Simulation summary

crystal	space group	case	theory	remark	result
TiSi	Pnma	bound H–vacancy pair, with the vacancy on the Si site,, H next to 3 Ti, including the vacancy's formation, H taken from H2 gas, removed Si referred to the pure element	RPBE on rescaled r2SCAN geometries	not checked against measurements	heat of solution without zero-point correction 1.85 eV; zero-point-corrected dissolution energy (zero-point term from r²SCAN) 1.90 eV
NiAl	Pm-3m	Co atom occupying a Ni lattice site (Co_Ni), rich limits set by the pure elements or spontaneous vacancies, ignoring other compounds	optB86b-vdW on r2SCAN geometries	not checked against measurements	defect formation energy of dissolved Co, Ni-rich chemical potentials, bulk Co reference 0.21 eV; defect formation energy of dissolved Co, Al-rich chemical potentials, bulk Co reference -0.86 eV
amorphous Ta2N with one added Y atom	-	relaxed from the largest voids, mean over sites	r²SCAN	not checked against measurements; a learned potential made the glass; the glass settled further at some sites	solution energy relative to bulk Y 0.17 eV
single Ga impurity atom in a bond-switched amorphous SiO2 network at ordinary density	-	charge +3, Fermi level at mid-gap, mean over cells' lowest sites	PBEsol on r2SCAN geometries	not checked against measurements; the glass is a bond-switching model	solution energy relative to bulk Ga 6.83 eV; dissolution energy with respect to a free Ga atom 3.76 eV
densified a-SiO2	-	one Kr atom, at one cell's lowest site, centred 2.73 Å from the nearest atom of the undisturbed glass, closest contact Kr to O 2.93 Å	r2SCAN+rVV10	not checked against measurements; the glass is a bond-switching model	ΔE_sol (free gas → dissolved state, negative if exothermic) 0.23 eV; ZPE term in the dissolution energy 0.02 eV
Ga2O3 in the amorphous state	-	one He atom, at one cell's lowest site, centred 2.44 Å from the nearest atom of the undisturbed glass, closest contact He to Ga 2.46 Å	r2SCAN on r2SCAN+rVV10 geometries	not checked against measurements; a learned potential made the glass	ΔE_sol (free gas → dissolved state, negative if exothermic) 0.30 eV
Ti2AlC	P63/mmc	Si on Al's site	RPBE on r2SCAN geometries	not checked against measurements	solution energy of Si relative to bulk Si and bulk Al -0.27 eV
amorphous SiO2 with one OH group to six Si (modelled as Si36O75H6)	-	one HCl molecule, at one cell's lowest site, centred 3.1 Å from the nearest atom of the undisturbed glass, closest contact H to O 1.87 Å	PBE0-D3(BJ) on r2SCAN+rVV10 geometries	not checked against measurements; the glass is a bond-switching model	ΔE_sol (free gas → dissolved state, negative if exothermic) -0.43 eV
TiO2 in the amorphous state	-	one H2O molecule, at one cell's lowest site, centred 2.18 Å from the nearest atom of the undisturbed glass, closest contact H to O 1.60 Å	r2SCAN on r2SCAN+rVV10 geometries	not checked against measurements; a learned potential made the glass; for the intact gas, which may also react with the glass	ΔE_sol (free gas → dissolved state, negative if exothermic) -0.29 eV
Al3Sc	Pm-3m	F at an interstitial site (F_i), most stable site, F taken from F2 gas	r2SCAN+rVV10 on rescaled r2SCAN geometries	not checked against measurements	heat of solution without zero-point correction -2.16 eV; zero-point-corrected dissolution energy (zero-point term from r²SCAN) -2.15 eV
ZrN	Fm-3m	Cu at an interstitial site (Cu_i)	r²SCAN	not checked against measurements; it pushes an atom of N off its site	solution energy of Cu relative to bulk Cu 7.12 eV
amorphous Ta50N32O18 with one added Mo atom	-	relaxed from the largest voids, mean over sites	r²SCAN	not checked against measurements; a learned potential made the glass; the glass settled further at some sites	solution energy relative to bulk Mo 1.06 eV